DFT results

1. bare Ru(0001) surface, band of the bend of CH bonded to two C and Ru (mixed with the C-C stretch of CH bonded to two C and Ru; bend of CH bonded to two C and two Ru; the 3rd highest in wavenumber of 6 such; 2 modes per cell) at the reacting site before the step C5H5* → C5H4* + H* (earlier: Cp is adsorbed alone), 1.0 nm² supercell: DFT-PBEsol (remark: not checked against measurements) infrared intensity per cell for polarization perpendicular to the surface 0.5 km/mol
2. H in-diffusion at Ir(211) (stepped surface), weakest-bound of 11 H adatoms per supercell (15.1 atoms/nm²), from its preferred subsurface site in the top 2.15 Å to its preferred site 2.15 to 4.3 Å below the surface, others still adsorbed: r2SCAN+rVV10 on rescaled rev-vdW-DF2 geometries (remark: not checked against measurements; not the effective barrier, as the route passes a lower minimum that would trap the atom) energy of the saddle point relative to the starting site, without zero-point energy 0.37 eV
3. Si, substitutional Pt impurity neighboring a F interstitial defect, total spin moment of 1 μB in the 0 charge state and 0 μB in the -1 charge state, with a metastable structure in the 0 charge state: DD-r2SCAN configuration coordinate displacement ΔQ for the 0/-1 transition 1.87 amu^½ Å, maximum ionic displacement between the 0 and -1 charge states 0.10 Å
4. MgO (Fm-3m), Na on Mg's site, net spin 1 μB at charge 0 and 0 μB at charge -1: HISS (remark: from an extrapolated curve; such values missed their lab check) lattice relaxation energy in charge state 0, starting from the relaxed structure of charge state -1 1.20 eV, SHR in charge state 0, from the geometry of charge state -1 18
5. HfSiO4 (I41/amd), Cd-for-Si substitution, using elemental reference phases for the atomic chemical potentials: DFT-HSE06 (remark: not checked against measurements) energy of formation for net charge -4 with the electron chemical potential at the VBM 29.36 eV
6. sinoite (Si2N2O), P-for-Si substitution neighboring a P-for-Si substitution, charge 0, C1 symmetry, atom: the defect's P, with 3 N and 1 O as neighbours: DFT-r2SCAN largest principal self-force constant with all other atoms frozen 71.6 eV/Å², on-site IFC (intermediate axis, other atoms fixed) 45.8 eV/Å², smallest eigenvalue of the on-site force-constant matrix with all other atoms held fixed 40.3 eV/Å²
7. non-crystalline In–Ga–Zn oxide with [In]:[Ga]:[Zn] = 4:1:1, O atom (bonded to 1 In, 1 Ga and 2 Zn; 3.20 Å from the defect) at an O vacancy holding one H (charge -1; as H on metal; the missing O was bonded to 2 In, 1 Ga and 1 Zn; nearest metals Zn at 2.0 Å, In at 2.2 Å, In at 2.3 Å, Ga at 2.5 Å and Ga at 3.3 Å): HSE06 on r2SCAN geometries (remark: such values missed their lab check; a learned potential made the glass; it may ionize in a larger cell; metals trap two of the electrons, and in HSE06 such forms are almost never as stable as charge +1; the sign means little, as η is near 1) oxygen-17 quadrupolar coupling C_Q 2.42 MHz
8. AlH(CH3)2 adsorbed on Al/Cu-terminated θ-CuAl2(101): r2SCAN+rVV10//rev-vdW-DF2 (remark: the same calculation in rev-vdW-DF2 missed its lab check on binding energies) ΔG of adsorption at 200 °C and a pressure of 10 Pa, harmonic adsorbate model -0.38 eV, ΔG of adsorption at 300 °C and a pressure of 10 Pa, harmonic adsorbate model -0.12 eV, ΔG of adsorption at 400 °C and a pressure of 10 Pa, harmonic adsorbate model 0.13 eV